Calculated properties

Task: estimate the MS0 result for a neutral P monovacancy in AuGeP2 (space group I-42d) (32-atom cell, from the pure elements) (remark: doubtful: it includes the strain energy of another functional's geometry).
Answer: energy of formation 1.30 eV

Q: What does DFT-HSE06 give for the (100) surface of Pb4SnTe5 (space group I4/mmm) (4.5 Å film)?
A: The theoretical lowest direct band-gap energy E_dir is 1.476 eV.
As measured, Pb0.8Sn0.2Te (alloy, Fm-3m) has a band gap of 0.21 eV (300 K, p-type, near-surface region, from extrapolation of capacitance curve, electrolyte capacitance-voltage).

Q: What does r2SCAN+D3(BJ) give for P substituting for Te (5-fold site) in TaCoTe2 (space group P21/c) (1 in 16)?
A: The unit-cell edge length a is 8.200 Å, the unit cell dimension b is 6.224 Å, the c lattice constant is 7.683 Å, the mean dopant–neighbour distance over the 5 closest atoms is 2.393 Å and the volume change per atom is -1.541 %.

Q: What does TM give for the (0001) surface of Al4Co2Ir (space group R-3m) (12.9 Å film) (remark: doubtful: it includes the strain energy of another functional's geometry)?
A: The surface energy per unit area is 2.11 J/m².

Task: estimate the r2SCAN+rVV10 result for a Cr-for-Mo substitution in MoTa3W3 (space group R3m) (1 in 4).
Answer: substitution energy E_sub 0.93 eV

Task: estimate the DFT-r2SCAN result for the (001) surface of NbPt2Pd6 (space group C2/m) (11.8 Å film).
Answer: mean distance to the closest neighbouring atom 2.715 Å, film thickness measured between the outermost atomic centers 9.774 Å and minimum distance between any two atoms 2.684 Å

Q: What does DFT-r2SCAN give for Ag2SnSiTe4 (space group Fmm2)?
A: The unit-cell edge length a is 8.487 Å, the unit cell dimension b is 10.15 Å and the c lattice constant is 11.89 Å.

Task: estimate the DFT-PBEsol result for the (100) surface of Ag2CaGa2 (space group P4/nmm) (6.4 Å film).
Answer: surface energy per unit area 0.95 J/m²

Task: estimate the PET-OMAD-S (machine-learned potential) result for Cu2La (space group I4_1/amd) (remark: doubtful: it relaxed to a cell whose proportions differ from the given one's by over 8%).
Answer: formation enthalpy -0.03 eV per atom

Q: What does SevenNet-l3i5 (machine-learned potential) give for CoHf2Zr (space group Cmc2_1)?
A: The Voigt–Reuss–Hill shear modulus is 24.10 GPa, the VRH Young's modulus is 67.54 GPa, the maximum zone-centre phonon frequency ω_max of the modelled cell is 175.6 1/cm, the formation energy referenced to the Cmcm phases of Zr3Co and Hf3Co is 2.294 meV/atom, the Poisson's ratio (Voigt–Reuss–Hill average) is 0.401 and the longitudinal acoustic velocity (polycrystalline average) is 3.674 km/s.

Task: estimate the HISS result for MnPb2Zr6 (space group P-62m).
Answer: cell volume per atom 22.0 Å3/atom

Q: What does DFT-PBEsol give for the (010) surface of Co3Fe4Ni2Pt (space group Amm2) (5.4 Å film)?
A: The work function Φ is 4.85 eV.

Task: estimate the DFT-PBEsol result for a neutral As monovacancy (site 3 of 3) in As2Ga3Sb (space group P-4m2) (24-atom cell, from the pure elements).
Answer: energy of formation 2.77 eV

Task: estimate the DFT-PBEsol result for a slab cut parallel to the (11-20) plane of HgO2Sr (about 12 Å thick, with Zn for the outermost Hg).
Answer: ionization energy 4.48 eV

Task: estimate the DFT-PBEsol result for Al4CuRu3 (space group Pmmm).
Answer: N(E) within ~0.4 eV of E_F 0.331 states/eV per atom

Task: estimate the PET-MAD-S 1.6 (machine-learned potential) result for Al4MgPd5 (space group P4/mmm) (remark: without LO-TO splitting).
Answer: highest phonon wavenumber at q = 0 (without LO–TO splitting) 322 1/cm

Q: What does DFT (LDA) give for a neutral Ge vacancy (site 10 of 12) in SnGe6Si (space group Cm) (48-atom cell, from the pure elements) (remark: doubtful: it includes the strain energy of another functional's geometry)?
A: The energy of formation is 1.45 eV.

Task: estimate the DFT-r2SCAN result for the (100) surface of AlCu2LaMg (space group I-4m2) (4.1 Å film).
Answer: mean distance to the closest neighbouring atom 2.546 Å, film thickness measured between the outermost atomic centers 3.247 Å and minimum distance between any two atoms 2.397 Å

Task: estimate the DFT-HSE06 result for the (110) surface of N4SiSnZn2 (space group Pmn2_1) (8.4 Å film).
Answer: theoretical lowest direct band-gap energy E_dir 1.920 eV

Task: estimate the PBEsol+DMFT result for a neutral W monovacancy (site 1 of 2) in MoTe8VW2 (space group P3m1) (36-atom cell).
Answer: largest screened d-shell local moment in the paramagnetic phase 0.796 Bohr magnetons and largest instantaneous d-electron local moment 2.033 Bohr magnetons

Q: What does MACE-MPA-0 (machine-learned potential) give for the (001) surface of BaPdSr2 (space group Cmcm) (20.7 Å film)?
A: The surface energy per unit area is 0.24 J/m².

Task: estimate the N12 result for a neutral Hf monovacancy (8-fold site) in a sheet of Hf3Se2 (20-atom cell) (remark: doubtful).
Answer: work function Φ 3.86 eV

Q: What does DFT-PBEsol give for the (10-10) surface of CrNbSi (space group P-62m) (11.4 Å film)?
A: The work function Φ is 4.36 eV.

Q: What does DFT-PBEsol give for a Mn-for-Ag substitution in AgBaFTe (space group P4/nmm) (1 in 8)?
A: The substitution energy E_sub is 1.31 eV.